r²SCAN run on Zn3Cu2Hf [#194] finished: volume = 14.4 Å³ per atom
r²SCAN run on Sn3Ir2 [#194] finished: states at the Fermi level = 0.32 per eV per atom
r²SCAN run on CuPt6Pd [#123] finished: volume = 14.8 Å³ per atom
r²SCAN run on Cd2PuLaAs2O2 [#99] finished: distance to the next valence band of its spin = 0.68 eV
r²SCAN run on In5IrZr [#123] finished: unscreened plasma energy of free electrons = 5.04 eV, least unscreened plasma energy over polarisations = 3.79 eV, lowest plasmon = 12.81 eV, sunlight absorbed by an opaque piece = 43 %, daylight through a 10 nm film = 23 %, width of hyperbolic range = 0.00 eV
r²SCAN run on IrRh2Li3O6 [#12] finished: electron density of states mass = 3.0 m_e, effective density of conduction states at 300 K = 1.3e+20 per cm³, distance to the next conduction band = 0.19 eV, hole mass = 9.2 m_e, hole density of states mass = 16 m_e, effective density of valence states at 300 K = 1.6e+21 per cm³
r²SCAN+U run on Fe2Se3O9 [#176] finished: hole mass (in the ab plane) = 8.4 m_e, hole mass (along c) = 3.2 m_e
r²SCAN+rVV10 run on AuFr2Cl5 [#107] finished: mean Bader basin volume (Fr) = 41.3 Å³, mean Bader basin volume (Au) = 20.5 Å³, mean Bader basin volume (Cl) = 30.4 Å³
r²SCAN run on Ga3InMg3 [#12] finished: unscreened plasma energy of free electrons = 4.47 eV, least unscreened plasma energy over polarisations = 3.82 eV, lowest plasmon = 12.57 eV, plasmonic quality −ε1/ε2 at 633 nm = 0.36, sunlight absorbed by an opaque piece = 28 %, daylight through a 10 nm film = 10 %
r²SCAN+U run on SrNi2P2O8 [#148] finished: energy of formation = -2.42 eV per atom
r²SCAN run on Hf2Cu3Ga [Fmmm] finished: states at the Fermi level per eV per atom of its element (Hf 5d) = 1.21, states at the Fermi level per eV per atom of its element (Cu 3d) = 0.18, states at the Fermi level per eV per atom of its element (Ga 4s) = 0.027, states at the Fermi level per eV per atom of its element (Ga 4p) = 0.51
r²SCAN+rVV10 run on ordered Cs0.5Rb0.5SH [#6] finished: electron mass (along b) = 0.38 m_e, electron mass (at 15° from [10−1]) = 0.40 m_e, electron mass (at 9° from [101]) = 0.54 m_e